DFT results

Q: What does r2SCAN give for TiTaSb (I4/mmm)?
A: The net magnetization is 0.00 μB per atom.

Task: estimate the HSE06 result for rippite (KNbO7Si2).
Answer: net magnetization 0.00 μB per atom

Task: estimate the vdW-DF-cx result for AlCa3Zn (No. 63).
Answer: net magnetization 0.00 μB per atom

Task: estimate the r2SCAN result for GaLi2Ni (No. 216).
Answer: net magnetization 0.00 μB per atom